DFT results

We ran GGA-PBE on C2 Si1 Ta1 in No. 115 and found that its density of states within about 0.4 eV of the Fermi energy is 0.511 states/eV per atom.

When a neutral H interstitial in MgRuN2 in R3m (28-atom cell) is calculated with GGA-PBE, the density of states within about 0.4 eV of the Fermi energy is 0.502 states/eV per atom.

When B4 Cr1 Fe1 in No. 187 is calculated with GGA-PBE, the density of states within about 0.4 eV of the Fermi energy is 0.472 states/eV per atom.

When a Pb-on-Nb substitution (Pb_Nb) (site 1 of 2) in C1 N2 Nb4 Ta2 in No. 5 (x_Pb = 25%) is calculated with GGA-PBEsol, the density of states within about 0.4 eV of the Fermi energy is 0.470 states/eV per atom.

When a Bi-on-W substitution (Bi_W) in Mo1 N3 Ta1 W1 in No. 146 (+0.75% biaxial strain in the (0001) plane, 1/4 doping) is calculated with WC, the density of states within about 0.4 eV of the Fermi energy is 0.439 states/eV per atom.

When the neutral Hf vacancy (V_Hf) in ordered Hf₀.₅Zr₀.₅N in No. 187 (36-atom supercell) is calculated with GGA-PBEsol, the density of states within about 0.4 eV of the Fermi energy is 0.263 states/eV per atom.

We ran GGA-PBEsol on L12 Ag3Au in Pm-3m and found that its density of states within about 0.4 eV of the Fermi energy is 0.269 states/eV per atom, its G_VRH is 35.68 GPa, its Young's modulus E in the Hill approximation is 98.23 GPa and its mixing energy relative to Ag and Au in the Fm3̄m structure is -45.74 meV per atom.

When Hf3 N6 Nb2 Ta1 in No. 156 is calculated with vdW-DF-C09, the density of states within about 0.4 eV of the Fermi energy is 0.304 states/eV per atom.

We ran revPBE on manganese (Mn) in No. 213 and found that its density of states within about 0.4 eV of the Fermi energy is 1.393 states/eV per atom.

When ordered Zr₀.₅Ti₀.₅N in No. 123 is calculated with GGA-PBEsol, the density of states within about 0.4 eV of the Fermi energy is 0.409 states/eV per atom.

We ran optB88-vdW on a Hf-on-K substitution (Hf_K) in Cu4 K1 Se3 in No. 123 (1 out of 4) and found that its density of states within about 0.4 eV of the Fermi energy is 0.257 states/eV per atom.

When a neutral Re interstitial (Reᵢ) in rhenium (Re) in No. 194 (36-atom supercell) is calculated with DFT-LDA, the density of states within about 0.4 eV of the Fermi energy is 0.744 states/eV per atom.